Calculated properties

orthorhombic magnesium platinum oxide (Mg$_{2}$PtO$_{4}$) (No. 74), uniaxial strain ∥ [001]: -2.25%
functional: DFT-LDA
electron band mass: 0.72 m_0

cubic ZrO2 (Fm-3m)
functional: AM05
electron band mass: 0.76 m_0

tetragonal barium indium tantalum oxide (Ba$_{2}$InTaO$_{6}$) (No. 123)
functional: revPBE
electron band mass: 0.46 m_0

trigonal SnSi$_{7}$C$_{8}$ (No. 156)
functional: DFT (PBE)
electron band mass: 0.39 m_0

orthorhombic Ca$_{2}$OF$_{2}$ (No. 65), at a pressure of 1.5 GPa
functional: DFT-LDA
electron band mass: 0.62 m_0

MgCd2ZnS4 (P3m1), +1% uniaxial strain along [1-100]
functional: BLYP
electron band mass: 0.18 m_0

cotunnite-type CaH$_{2}$ (No. 62), biaxial ε$_{∥}$ = -1.6%, (010) plane
functional: DFT (PBE)
remark: doubtful: the result may have an error that comes from the set-up or the analysis
electron band mass: 0.74 m_0

monoclinic indium gallium nitride (InGaN$_{2}$) (No. 8)
functional: DFT (PBEsol)
electron band mass: 0.07 m_0

tetragonal lanthanum hafnium tantalum oxide (LaHf$_{2}$TaO$_{8}$) (No. 82), with the lattice vectors of LuHf$_{2}$TaO$_{8}$
functional: DFT (PBEsol)
remark: doubtful
electron band mass: 1.80 m_0

tetragonal K$_{2}$TaSbO$_{6}$ (No. 123)
functional: DFT (PBE)
electron band mass: 0.21 m_0

Ca3P2 (P-3m1), -1% uniaxial strain along [11-20]
functional: DFT (PBEsol)
electron band mass: 0.65 m_0

CdZnMo2O8 (P2), -0.8% biaxial strain in the (100) plane
functional: DFT (PBE)
electron band mass: 1.51 m_0

tetragonal strontium zirconium tin oxide (Sr$_{2}$ZrSnO$_{6}$) (No. 127)
functional: DFT (PBE)
electron band mass: 0.37 m_0

cubic Na$_{3}$SbS$_{4}$ (No. 217), at a pressure of 1 GPa
functional: PBEsol+D3(BJ)
electron band mass: 0.72 m_0

monoclinic ZrGeSi$_{2}$O$_{8}$ (No. 5), biaxial ε$_{∥}$ = -1.5%, (100) plane
functional: PW91
electron band mass: 0.72 m_0

monoclinic Ga$_{3}$AlB$_{2}$N$_{6}$ (No. 8), at a pressure of 2.5 GPa
functional: rev-vdW-DF2
electron band mass: 0.30 m_0

rhombohedral sodium bismuth hafnium oxide (NaBiHf$_{2}$O$_{6}$) (No. 146)
functional: r²SCAN+rVV10
electron band mass: 0.57 m_0

BN (Fmm2), +1.2% uniaxial strain along [100]
functional: GFN1-xTB (tight binding)
electron band mass: 0.96 m_0

monoclinic PbS$_{2}$O$_{5}$ (No. 14), biaxial ε$_{∥}$ = +1%, (001) plane
functional: DFT (PBEsol)
remark: doubtful: the k-points may have missed a band edge, or a crossing of bands
electron band mass: 1.46 m_0

Cd4Mn2S3Se3 (P3m1)
functional: r2SCAN meta-GGA
electron band mass: 0.12 m_0

orthorhombic rubidium potassium aluminum hydride (RbKAl$_{2}$H$_{8}$) (No. 65)
functional: DFT (PBEsol)
electron band mass: 0.39 m_0

orthorhombic AuHO (No. 39), biaxial ε$_{∥}$ = -2.4%, (100) plane
functional: r²SCAN+D3(BJ)
electron band mass: 0.66 m_0

Sc5InN6 (P2/m), +0.8% biaxial strain in the (001) plane
functional: DFT (PBE)
electron band mass: 0.29 m_0

K5Cl4I (P4/mmm)
functional: DFT (PBE)
electron band mass: 0.44 m_0